Hf3Ge2(100) surface (P4/mbm), 10.6 Å film / r²SCAN / density of states within about 0.2 eV of the Fermi level 0.736 states/eV per atom
ScS, (110) film, about 11 Å thick, with Lu for the outermost Sc / optB88-vdW / density of states within about 0.2 eV of the Fermi level 0.589 states/eV per atom
Mg2CeLa (Fm-3m) / WC / density of states within about 0.2 eV of the Fermi level 2.431 states/eV per atom / mean Fermi velocity 1.212 10⁵ m/s / spin polarisation near the Fermi level 55.81 % / largest spin moment on one atom 0.821 μB
C11b MoGe2 / PBE / density of states within about 0.2 eV of the Fermi level 0.253 states/eV per atom / mean Fermi velocity 3.868 10⁵ m/s
HfTiGe2 (Amm2), (010) surface, 7.6 Å film / LDA / density of states within about 0.2 eV of the Fermi level 0.777 states/eV per atom
SrCu2Sb2 (P4/nmm) / vdW-DF / density of states within about 0.2 eV of the Fermi level 0.320 states/eV per atom
NiCu6(100) surface (C2/m), 4.2 Å film / PBE (remark: doubtful: the k-mesh, or the interpolation on it, may be too coarse) / density of states within about 0.2 eV of the Fermi level 0.499 states/eV per atom
SiO2, (100)-oriented film, about 13 Å thick, with Se for the outermost O / PBEsol+D3(BJ) (remark: doubtful) / density of states within about 0.2 eV of the Fermi level 0.060 states/eV per atom
body-centered cubic Au(110) surface, 6.9 Å film / PBEsol / density of states within about 0.2 eV of the Fermi level 0.299 states/eV per atom
NaLi6Sc (R-3m) / PBEsol / density of states within about 0.2 eV of the Fermi level 0.825 states/eV per atom
W2Mo3(010) surface (Fmmm), 8.9 Å film / PBEsol (remark: doubtful) / density of states within about 0.2 eV of the Fermi level 0.878 states/eV per atom
Pd (Fm-3m) / r²SCAN / density of states within about 0.2 eV of the Fermi level 2.045 states/eV per atom / mean Fermi velocity 2.923 10⁵ m/s